{"formula": "orthorhombic CuPdMg3", "sg": "Cmcm", "case": "(100) slab, film 6.7 angstroms in thickness", "xc": "HSE06", "remark": "doubtful", "density of states within about 0.2 eV of the Fermi energy [states/eV per atom]": 0.307}